First-principles data

Cu3MnO6V2 [C2/m, #12]
functional: PBE+U
average volume per atom: 12.0 A^3/atom

MoSe4W [P-6m2, #187], +2.4% biaxial strain in the (0001) plane
functional: GFN1-xTB (tight binding)
average volume per atom: 20.2 A^3/atom